[CCSD(T)//ωB97X-D3(BJ)] the gas-phase dissociation SnBrI2 → SnI2 + Br (remark: not checked against measurements): BDE(0 K) = 1.54 eV
[r2SCAN-D4//ωB97X-D3(BJ)] the gas-phase dissociation W(PF3) → W + PF3 (remark: not checked against measurements; includes a large, rough spin-orbit shift; a ground state's spin is unsure): BDE(0 K) = 1.08 eV